Simulation summary

Pt-Pd-Au compound PtPd9Au2 (P4/mmm), neutral Pd vacancy (site 1 of 4), 24-atom cell, from the pure elements by PET-OMat-S (machine-learned potential) => ΔEf 1.0 eV